## cobalt at the coincidence-lattice interface between the (110) face of Mo and the (0001) face of Ru, 1 solute per 1.05 nm², 15:16 surface unit cell match, twist angle 24.7°, Ru strain 3% and 0.9%
RPBE results
remark: not checked against measurements; an idealized interface, with no sites tried inside the Ru
solute segregation energy to the lowest-energy site from a substitutional site in bulk Mo (negative if bound): -0.50 eV

## ruthenium (P6<sub>3</sub>/mmc), S randomly substituted for Ru, N<sub>defects</sub>/N<sub>sites</sub> = 3.1/100
r2SCAN on PBEsol geometries results
approximate percentage of the projected density of states at E<sub>F</sub> on Ru atoms: 99 %
approximate percentage of the projected density of states at E<sub>F</sub> on S atoms: 1 %

## monoclinic zirconium dioxide (P2<sub>1</sub>/c), complex of a nitrogen-for-oxygen substitution and a fluorine-for-oxygen substitution (N<sub>O</sub>–F<sub>O</sub>), charge -1, spin 1/2, on the O site with 4 Zr at a mean 2.21 Å and the O site with 3 Zr at a mean 2.09 Å, about C1 symmetry, nucleus: F with 3 Zr at 2.18 to 2.31 Å, part of the defect, 2.18 Å from the atom with the most spin
DD-PBE0 on HSE06 geometries results
¹⁹F isotropic hyperfine interaction A<sub>iso</sub>: 9.57 MHz
anisotropic ¹⁹F hyperfine constant b (A∥ = a + 2b): 7.13 MHz
local spin population from Voronoi analysis: 0.011 electrons

## the product complex of the gas-phase silylation Sc(Me-amd)Cp2 + SiH4 → Sc(Me-amd)(SiH3)Cp + CpH, singlet; Me-amd: N,N'-dimethylacetamidinate
PBE0-D3(BJ)//ωB97X-D3(BJ) results
remark: not checked against measurements
enthalpy minus the summed enthalpies of the isolated reactants, all at 298 K: 136.1 kJ/mol

## H/AlN(0001), with the reaction site excluded from the H coverage, reaction C2H5* + H* → C2H6(g) (recombinative desorption) at two neighbouring top atoms (Al-C2H5 and Al-H), H-covered to 0.75 monolayer, 1.00 nm² periodic surface cell
ωB97M-V//r2SCAN+rVV10 results
remark: r2SCAN+rVV10 missed its lab check on barriers; the saddle covers only part of the step
forward reaction barrier, E<sub>a</sub>,fwd: 3.15 eV
E<sub>a</sub>,overall incl. desorption (largest energy increase from any state to a later one): 3.16 eV

## amorphous InGaZnO4 with 6.9 OH per nm², band of the Ga-O stretch of OH bonded to Ga and W (mixed with the antisymmetric W-F stretch of F bonded to W; Ga-F stretch of F bonded to Ga and W; one mode per cell) at the reacting site after the step O-H* + WF6 → O-WF5* + HF, 1.2 nm² cell
rev-vdW-DF2 results
remark: not checked against measurements; one small patch, and a learned potential made the glass; the product may have lower forms
integrated IR absorption intensity per cell, polarised along the surface normal: 3.9 km/mol

## disilicon dinitride oxide (Cmc2<sub>1</sub>), cobalt-for-silicon substitution (Co<sub>Si</sub>), spin state with total moment 5 μB for defect charge 0 and 4 μB for defect charge -1
hybrid DFT (HSE06) results
remark: such energies were too low in their lab check
vertical emission energy for recombination of a conduction band electron with the defect in charge state 0: 4.61 eV
vertical defect-to-conduction-band transition energy, initial charge -1: 5.98 eV
vertical transition energy for radiative hole capture, initial charge state -1: 0.62 eV
vertical hole photoionization energy of the defect in charge state 0: 1.99 eV

## vanadium disilicide (P6<sub>2</sub>22), unsupported nanowire of diameter 0.97 nm with its axis along [2-1-10], made, modeled as a periodic V<sub>9</sub>Si<sub>18</sub> cell of 27 atoms
PBEsol on rescaled r2SCAN geometries results
remark: not checked against measurements; partly reconstructed from the ideal cut
energy ΔE above the bulk crystalline phase (T = 0 K): 0.790 eV/atom
excess energy per unit nominal surface area at 0 K: 2.47 J/m^2